H-terminated Si(110) (one H per surface Si atom), etch step (*Si)(*SiH)2SiH + HF(g) + HF(g) → (*Si)(*SiH)2SiF + HF(g) + H2(g) (HF replacing H, with a second HF as the proton's relay), 1.25 nm² surface cell by transition-state theory on HSE06-D3(BJ)//r²SCAN+rVV10 (remark: r2SCAN+rVV10 missed its lab check on barriers) => log10 of the elementary-step rate constant in s⁻¹ from the adsorbed state at T = 25 °C -11.6, log10 of the elementary-step rate constant in s⁻¹ from the adsorbed state at T = 250 °C -1.9, log10 of the elementary-step rate constant in s⁻¹ from the adsorbed state at T = 600 °C 3.2
(101)-oriented α-cristobalite SiO2 with 4.9 single surface silanol groups per square nanometer, etch step (*O)3Si(SH) + HF(g) + H2O(g) → (*O)3SiF + H2O(g) + H2S(g) (HF replacing SH, with H2O as the proton's relay), 1.63 nm² surface cell by transition-state theory on RPBE//r²SCAN+rVV10 (remark: r2SCAN+rVV10 missed its lab check on barriers) => log10 of the elementary-step rate constant in s⁻¹ from the adsorbed state at T = 25 °C -12.6, log10 of the elementary-step rate constant in s⁻¹ from the adsorbed state at T = 250 °C -2.4, log10 of the elementary-step rate constant in s⁻¹ from the adsorbed state at T = 600 °C 3.0
clean Si(001)-(2×1) surface, εxx = εyy = +1.5%, reaction Sb (second layer) + Si (top layer) → Sb (top layer) + Si (second layer) (direct exchange between the top two layers; the two bonded atoms swap places directly, with no adatom or vacancy to help), 2.44 nm² surface cell by transition-state theory on RPBE//r²SCAN+rVV10 (remark: not checked against measurements; a bare dimer is flat rather than buckled in some state; its electronic state is in doubt; on this stretched face a flat dimer may be lower) => log10 k (k in s⁻¹) at 400 °C 6.7, log10 k (k in s⁻¹) at 600 °C 8.2, log10 k (k in s⁻¹) at 800 °C 9.2, log10 k (k in s⁻¹) at 1000 °C 9.8
hydrogen-terminated (100) surface of Si0.5Ge0.5 (2×1 reconstruction, one H per dimer atom), reaction Si-H* + WF6 → Si-WF5* + HF (ligand exchange on a hydrogen-ended surface), 1.22 nm² surface cell by transition-state theory on rev-vdW-DF2//r²SCAN+rVV10 (remark: not checked against measurements; a higher saddle may lie on the way; one random arrangement of the alloy) => log10 k_ads→TS (k in s⁻¹) at 300 °C -2.7, log10 k_ads→TS (k in s⁻¹) at 400 °C -0.5